Formula	Space group	Case	Method	Remark	Result
NiPd3PtFe5	P4mm	-	EAM (force field)	-	bulk modulus 173 GPa
Ba2ZnIn	-	(110) film, about 14 Å thick	r2SCAN	-	calculated band gap 0.00 eV
Bi2MnSe4	I41/amd	H_i[0], cell size N_atoms = 28	PBEsol+DMFT	-	largest lasting moment of a d shell in the paramagnet 4.732 μB; largest instantaneous moment of a d shell 4.761 μB
MoTaHf2Si2	Pmc21	-	rMS-RPBEl	doubtful: it includes the strain energy of another functional's geometry	energy of formation -0.72 eV per atom
Ni8Ru (110)	I4/mmm	slab thickness = 10.5 Å	HSE06	doubtful: it includes the strain energy of another functional's geometry	surface energy 1.67 J/m²
Sr2Sb2O2S3	C2/m	Sb_i[0], vs. pure elements, 27 atoms/cell	AM05	doubtful: it includes the strain energy of another functional's geometry	defect formation energy 3.09 eV
Y2IrPd3Ga4	P-4m2	-	r²SCAN+SOC	-	density of states within about 0.4 eV of the Fermi level 0.504 states/eV per atom
Ti2ZnSn	I4/mmm	(100) surface, 6.0 Å film	HSE06	-	calculated band gap 0.00 eV